Computed values

| Compound | System | Method | Remark | Result |
|---|---|---|---|---|
| (2×1)-reconstructed Si(100) surface with each dimer atom capped by a single Cl | etch step (*Si)2(*SiCl)SiCl + HCl(g) → (*Si)(*SiCl)SiCl2 + *SiH (HCl breaking the Si-Si back bond; biaxially strained by -2%), 1.14 nm² supercell | r2SCAN+rVV10 | not checked against measurements | energy change on adsorption of the intact reactant (negative if bound) -0.17 eV; E(product) − E(separated reactants) 0.27 eV |
| hydroxylated (101) surface of α-cristobalite SiO2, 4.9 OH nm⁻², all single silanols | reaction La-O-H* + HfCl4 → La-O-HfCl3* + HCl (next cycle's ligand exchange; following O-H* + LaCp3 → O-La(C5H5)2* + CpH and then O-La(C5H5)2* + H2O → O-La(C5H5)(OH)* + CpH and then O-La(C5H5)(OH)* + H2O → O-La(OH)2* + CpH; the grafted La is bonded to two O and two OH of the surface), surface cell area 1.63 nm² | HSE06-D3(BJ)//r2SCAN+rVV10 | not checked against measurements; the reference surface relaxed to a lower form | energy of adsorption before reaction, with negative values for bound states -2.69 eV; best-site reaction energy including product desorption, from separated reactants to separated products (best of the sites found) -0.69 eV |